Computed values

[PET-OMat-S (machine-learned potential)] titanium palladium aluminum phosphide Ti2Pd2AlP (R3m) (remark: without LO-TO splitting): highest zone-center phonon frequency = 321 cm-1
[PET-OMat-S (machine-learned potential)] intermetallic RuAg3 (Cmmm) (remark: without LO-TO splitting): highest zone-center phonon frequency = 183 cm-1
[MACE-MPA-0 (machine-learned potential)] hafnium niobium vanadium oxide Hf2NbVO8 (Cmm2) (remark: without LO-TO splitting): highest zone-center phonon frequency = 746 cm-1
[DFT-PBEsol] LiZnPSe4 (I-4) (remark: without LO-TO splitting): highest zone-center phonon frequency = 428 cm-1